Within r2SCAN+rVV10 with independent particles and HSE06's gap, where absorption reaches 1 per μm, Cl<sub>3</sub>CsSn (Cmcm) (remark: by direct transitions alone, 0.20 eV above the indirect gap) is found to have an optical absorption edge taken at α = 1 μm⁻¹ of 3.19 eV. Within r2SCAN with independent particles and HSE06's gap, where absorption reaches 1 per μm, ordered K<sub>2</sub>Se<sub>0.5</sub>S<sub>0.5</sub> (I4<sub>1</sub>/amd) is found to have an optical absorption edge taken at α = 1 μm⁻¹ of 3.30 eV. BrF<sub>6</sub>In<sub>2</sub>Ta (P-3) was studied in r2SCAN+rVV10 with independent particles and G0W0's gap, where absorption reaches 1 per μm, where its optical absorption edge taken at α = 1 μm⁻¹ equals 4.08 eV. CsCu3O2 (P-3m1) was studied in r2SCAN with independent particles and HSE06's gap, where absorption reaches 1 per μm (remark: by direct transitions alone, 0.15 eV above the indirect gap), where its optical absorption edge taken at α = 1 μm⁻¹ equals 2.94 eV. Within an independent-particle absorption spectrum (r2SCAN, shifted to HSE06's gap), AsNa (P2<sub>1</sub>2<sub>1</sub>2<sub>1</sub>) (remark: by direct transitions alone, 0.09 eV above the indirect gap) is found to have an optical absorption edge taken at α = 1 μm⁻¹ of 1.23 eV. Within r2SCAN with independent particles and HSE06's gap, where absorption reaches 1 per μm, O<sub>5</sub>SnZr<sub>2</sub> (P2<sub>1</sub>/c) (remark: by direct transitions alone, 0.26 eV above the indirect gap) is found to have an optical absorption edge taken at α = 1 μm⁻¹ of 3.36 eV. BrSSb (Pnma) was studied in an independent-particle absorption spectrum (r2SCAN+rVV10, shifted to HSE06's gap) (remark: by direct transitions alone, 0.24 eV above the indirect gap), where its optical absorption edge taken at α = 1 μm⁻¹ equals 2.63 eV. Within r2SCAN with independent particles and HSE06's gap, where absorption reaches 1 per μm, AsB<sub>3</sub>S<sub>3</sub>Se<sub>3</sub> (Pa-3) (gap: HSE06, wavelength: 589, thickness: 500) is found to have an optical absorption edge taken at α = 1 μm⁻¹ of 3.42 eV.